HSE06 gives F on O's site next to a vacancy of O in monoclinic ZrO2 [P21/c] (charge 0, spin 1/2, on the O site with 4 Zr at a mean 2.21 Å and the O site with 3 Zr at a mean 2.09 Å, about C1 symmetry, nucleus: Zr with 5 O at 2.11 to 2.23 Å and 1 F at 2.23 Å, with the most spin) (remark: not checked against measurements) a ⁹¹Zr nuclear quadrupole coupling constant (NQCC) of -42.0 MHz and a quadrupolar asymmetry parameter η<sub>Q</sub> of 0.11.